Computed values

Formula; Symmetry; Case; Theory; Remark; Result
Fe2Co2Ni(100) surface; I4mm, no. 107; 7.4 Å slab; DFT (r2SCAN); -; "N(E) within ~0.2 eV of E_F 0.747 states/eV per atom; spin polarization around the Fermi energy -59.31 %; highest spin magnetic moment among all atomic sites 3.105 μB"
BeZn2Te3(11-20) surface; P3m1, no. 156; 6.3 Å slab; hybrid DFT (HSE06); -; electron affinity (EA) 3.57 eV
AlGaGe2O7; Cc, no. 9; -; hybrid DFT (HSE06); -; computed energy band gap 5.12 eV
Cs4HF3; Pm-3m, no. 221; -; hybrid DFT (HSE06); -; "computed widest band gap in the vicinity of the Fermi level 3.951 eV; computed E_LUMO − E_HOMO 3.951 eV"
Y5Au4Al(101) surface; P4/mmm, no. 123; 10.5 Å slab; DFT (r2SCAN); -; E_vac − E_F 3.59 eV
Ba4GeBr4(010) surface; C2/m, no. 12; 9.5 Å slab; GAM; doubtful: it includes the strain energy of another functional's geometry; E_surf 0.33 J m⁻²
TeS; P2_12_12_1, no. 19; neutral S_Te center (site 1 of 2), in the sulfur-rich limit, using a cell of 32 atoms; rVV10; -; ΔE_f -0.01 eV
SrAgAl6; P4/mmm; -; DFT (r2SCAN); -; ΔE_f -0.18 eV atom⁻¹